DFT results

At the r²SCAN level, the (101) surface of L10 VIr [P4/mmm] (13.1 Å film) shows a vacuum work function of 4.54 eV.
At the r²SCAN level, a zirconium substitutional on niobium (ZrNb) in Ba2BiNbO6 [#87] (1 in 4) shows a lattice parameter a of 6.030 Å, a unit-cell parameter c of 8.682 Å, an average of the 6 shortest interatomic distances from the doping site of 2.091 Å and a ΔV_atom/V_atom of 0.157 %.